clean TiN(100) surface, reaction GaMe3 → C3H8Ga* + H* (by C-H scission, with the H going to the surface's N; GaMe3 = trimethylgallium), 1.16 nm² periodic slab model
functional: r²SCAN+rVV10
Bader charge of the reacting Ti atom at the transition state: 1.88 e
Bader charge of the reacting N atom at the transition state: -1.74 e
Bader charge of the reacting C atom at the transition state: -0.82 e
Bader charge of the reacting H atom at the transition state: 0.35 e

(110)-oriented rutile TiO₂ with a bare surface, ligand transfer O* + SO2Cl2 → O-SO2Cl* + Cl*, which hands Cl to a top Ti atom (originally bonded to 5 O), in-plane supercell area: 1.15 nm2
functional: r²SCAN+rVV10
remark: sensitive to the slab's thickness
Bader charge of the reacting Ti atom at the transition state: 2.34 e
Bader charge of the reacting O atom at the transition state: -1.07 e
Bader charge of the reacting S atom at the transition state: 2.92 e
Bader charge of the reacting Cl atom at the transition state: -0.44 e